Computed values

Sn$_2$Ge$_5$C (space group Cmm2, no. 35), biaxial ε$_∥$ = +0.8%, (100) plane; PET-OMat-S (machine-learned potential); average volume per atom 23.5 Å^3/atom
chalcopyrite magnesium silicon nitride; PET-MAD-S 1.6 (machine-learned potential); formation energy from the elements -1.36 eV atom⁻¹